Calculations on monoclinic AlCd2Cu in No. 6 with PBEsol yield a mean distance from the Cu site to its 10 nearest neighbours of 2.715 Å.